Calculations on BaAg2AlF8 in No. 2 with DFT-r2SCAN yield an elastic constant C44 of 23.5 GPa, an elastic constant C55 of 28.2 GPa, an elastic constant C66 of 14.5 GPa, an elastic constant C14 of -4.7 GPa, an elastic constant C15 of 1.5 GPa and an elastic constant C16 of -3.0 GPa. Calculations on InTi4Te8 in No. 160 with r²SCAN+rVV10 yield a spacing between the uppermost valence band and the next one of like spin of 0.00 eV.